| Compound | Space group | System | Theory | Result |
|---|---|---|---|---|
| GeBi₂S₂Te₂ | #44 | - | r2SCAN meta-GGA | distance from tellurium to the furthest atom in its first coordination sphere 3.528 Å |
| HfSnS₂Te₂ | #74 | ε_biax = +2.4% in the (001) plane | r2SCAN meta-GGA | distance from tellurium to the furthest atom in its first coordination sphere 2.938 Å; strain along the (001) plane normal -2.488 % |